{"compound": "NbBeB", "space_group": "P63/mmc, #194", "method": "r2SCAN meta-GGA", "enthalpy of formation [eV/atom]": -0.70}
{"compound": "TaW2Si6", "space_group": "C222, #21", "method": "r2SCAN meta-GGA", "enthalpy of formation [eV/atom]": -0.31}
{"compound": "B19 WIr", "method": "r2SCAN meta-GGA", "enthalpy of formation [eV/atom]": -0.30}
{"compound": "TaPt3", "space_group": "Pmmn", "method": "r2SCAN meta-GGA", "enthalpy of formation [eV/atom]": -0.76}